Formula  Symmetry  Theory  Result
CdSnSSe  P6₃mc  MS0  theoretical band gap 0.61 eV
CsSrCaO₆Cl  R3  r2SCAN-L  conduction-band effective mass 0.76 m_0